Calculated properties

crystal; symmetry; system; functional; remark; result
monoclinic ordered TlCl0.6Br0.4; C2/m; O replacing Cl (OCl) (6-fold site), 11.1% O doping; r2SCAN; -; "total spin magnetic moment of the cell 1 μB; largest local spin magnetic moment μ_spin 0.726 μB"
hexagonal MoNi2; P6/mmm; -; HSEsol; -; DOS within ~0.4 eV of E_F 0.629 states/eV per atom
monoclinic Zr3Ta2Ti3Si8; Pm; neutral Ta monovacancy (VTa) (site 2 of 2), 32 atoms per supercell, pure elements as reference; HSE06; doubtful: it includes the strain energy of another functional's geometry; formation enthalpy 2.33 eV
orthorhombic CaTi2O4; Cmcm; Pd replacing Ti (PdTi), substituted fraction x = 1/12; AM05; -; DOS within ~0.4 eV of E_F 0.384 states/eV per atom
monoclinic Mg2GeSi2O8; C2/m; -; rigid-ion Morse (force field); -; average volume per atom 10.5 Å³/atom
hexagonal MgPtSn; P-62m; -; PET-OMat-S (machine-learned potential); -; "Hill-averaged shear modulus G_H 27.85 GPa; VRH Young's modulus 75.65 GPa; single-crystal elastic constant C11 159.5 GPa; single-crystal elastic constant C12 93.29 GPa; single-crystal elastic constant C13 81.58 GPa; single-crystal elastic constant C33 77.07 GPa"
tetragonal CaBiO2I; I4mm; (1 0 0) face, 6.0 Å slab; TASK; -; calculated min. direct gap 1.591 eV
TiGeO4; P2/c; -; LDA; -; "calculated width of the largest electronic gap close to E_F 2.226 eV; calculated ε(lowest unoccupied) − ε(highest occupied) 2.226 eV"
rhombohedral La2MnGaO6; R-3; -; PBEsol+DMFT; -; "max. long-lived d moment (PM state) 3.839 μB; maximum equal-time d-shell moment 3.925 μB"
tetragonal Ir2NiO6; P4_2/mnm; (0 0 1) face, 13.9 Å slab; HISS; -; largest local spin magnetic moment μ_spin 1.723 μB
tetragonal BaFeRhAs2; I-4m2; (1 0 0) face, 6.0 Å slab; r2SCAN; -; "DOS within ~0.2 eV of E_F 0.380 states/eV per atom; near-E_F spin polarization -15.61 %; largest local spin magnetic moment μ_spin 2.697 μB"
tetragonal TiRh4Zn2Ge; P4/mmm; -; HISS; -; DOS within ~0.4 eV of E_F 0.215 states/eV per atom